First-principles data

Compound	Space group	Case	Functional	Result
Mo₂RuCu	P4mm, #99	(110) surface, 6.7 Å thick	LDA	work function 5.27 eV
Ti₃IrO	I4/mcm, #140	neutral H interstitial (Hᵢ), simulation box of 30 atoms	r2SCAN	density of states within about 0.4 eV of the Fermi level 0.752 states/eV per atom
Ta2NbCo9	R-3m	(0001) surface, 12.3 Å film	HSEsol	density of states within about 0.2 eV of the Fermi level 0.266 states/eV per atom; spin polarisation near the Fermi level 13.55 %; largest spin moment on one atom 1.750 μB
Ta5W4Pd	P4/mmm	-	PET-MAD-S 1.6 (machine-learned potential)	bulk modulus 188 GPa